Within MEAM (force field), FeCoNi6 (R-3m) (remark: without LO-TO splitting) is found to have a top optical phonon of 302 cm⁻¹.